Calculated properties

Li₄Y₃ScTe₈ [R3̄m] by r2SCAN+rVV10 => number of electrons in occupied 4d states per Y atom 1.9, number of electrons in occupied 3d states per Sc atom 1.6, mean energy of the filled scandium 3d states measured from the valence band edge -2.08 eV, number of electrons in occupied 5s states per Te atom 1.7, mean energy of the filled tellurium 5s states measured from the valence band edge -10.48 eV, number of electrons in occupied 5p states per Te atom 4.8
Cd3PCl3 [P-3m1] by r2SCAN meta-GGA => bandgap (r2SCAN, SOC not included) 2.40 eV [experiment: Cd3PCl3 (phase not stated): optical gap = 2.7 eV (UV-visible absorption)]
K₂LiInP₂ [Ibam] by r2SCAN+rVV10 => formation energy per atom -0.65 eV per atom
Ni14RhCu [Amm2] by r2SCAN meta-GGA => Drude plasma frequency 4.98 eV, rms Fermi velocity ⟨v_F²⟩^(1/2) 2.89 ×10⁵ m/s, ρ0λ product 8.31 ×10⁻¹⁶ Ω m², smallest principal plasma frequency 4.57 eV, maximum plasma frequency 5.18 eV, resistivity × MFP along the best axis 7.55 ×10⁻¹⁶ Ω m²
α-tetraphosphorus tetrasulfide by r2SCAN+rVV10 => C11 22.0 GPa, C12 8.8 GPa, C13 6.5 GPa, C22 17.5 GPa, C23 12.3 GPa, C33 19.9 GPa
Sr₃N₂ (strontium nitride) [R3̄] by r2SCAN meta-GGA => compression modulus 47 GPa
La₅Ni₂As [I4/mcm] by r2SCAN meta-GGA => compression modulus 51 GPa
K₃TaPoSe₃ [R3m] by r2SCAN shifted to the HSE06 gap + spin-orbit coupling => n⊥c (λ = 589 nm) 2.49, n (E ∥ c, λ = 589 nm) 2.67